First-principles data

formula  symmetry  system  functional  remark  result
orthorhombic TiVO₄  Pmc2₁  -  r²SCAN  -  V/N 16 Å3/atom
monoclinic IrSb₂  P2₁/c  -  rMS-RPBEl  -  computed lowest direct bandgap 0.764 eV
MgMnGe  -  (100) film, about 8 Å thick  LDA  -  DOS near EF (about ±0.2 eV) 0.656 states/eV per atom; spin polarization near the Fermi level 0.84 %; maximum site-projected spin moment 2.531 μB
trigonal Al₂BP₂As  P3m1  -  LDA  -  average electron effective mass 0.34 m₀
orthorhombic Nb₆Mo₅Cu  Immm  (001)-oriented surface, film thickness 6.7 Å  HSE06  -  computed band-gap energy 0.0 eV
Hf5SSe8Te  Cm  -  r²SCAN+D3(BJ)  -  V/N 26 Å3/atom
Zr2CrZn  P4/mmm  (110) surface, 11.5 Å film  r²SCAN+rVV10  doubtful: the reference from which the result counts may be unsound  surface energy 1.5 J/m^2
monoclinic Hg₃CdS₂Te₂  Cm  -  PBEsol  -  DOS near EF (about ±0.4 eV) 0.095 states/eV per atom
rhombohedral PbZnTe₂  R3m  -  rVV10  without LO-TO splitting  top zone-centre optical mode 189 1/cm
Zn3Mo2O9  P21/m  Bi substituting for Zn (site 2 of 3), 1 in 6  HSE06  -  computed maximum gap around the Fermi energy 2.743 eV; computed E_gap (HOMO-LUMO) 1.259 eV; total magnetization of the cell 1 μB
tetragonal Sc₂AgSi₂  P4/mbm  Zr_Sc, site fraction 1/12  BEEF-vdW  -  DOS near EF (about ±0.4 eV) 0.472 states/eV per atom
WSnS2Te2  Cm  sheet, 3 layers  optB88-vdW  doubtful  vacuum work function 5.6 eV